{"compound": "elementary step MoF2* + H* → MoF* + HF* on β-Mo2N(001) with mixed Mo/N termination", "method": "RPBE//rev-vdW-DF2", "remark": "this method puts whole depositions too far uphill", "reaction energy (each species adsorbed separately) [eV]": 1.37}
{"compound": "gaseous TaH3", "system": "name: tantalum trihydride", "method": "r²SCAN-D4//ωB97X-D3(BJ)", "remark": "not checked against measurements", "vertical ionization energy [eV]": 8.02, "adiabatic ionization energy [eV]": 7.82, "vertical electron affinity [eV]": 0.80, "adiabatic electron affinity [eV]": 0.97, "anion vertical detachment energy [eV]": 1.18}
{"compound": "gaseous Sn(NEtMe)3", "system": "name: tris(ethylmethylamido)tin", "method": "ωB97M-V//ωB97X-D3(BJ)", "remark": "the ion is at best metastable", "change in the cation's energy on relaxing from the neutral's geometry [eV]": -0.69}
{"compound": "Al/Ta co-substituted Pca2₁ Hf0.5Zr0.5O2 (Al on 12.5% of cation sites, Ta on 12.5% of cation sites)", "system": "σ = 0, Hf12Zr12Al4Ta4O64 SQS (one configuration), monodomain, direction 1 = longest axis, direction 3 = +P defined from the fluorite structure", "method": "r²SCAN+rVV10", "clamped-ion elastic constant C33 [GPa]": 457}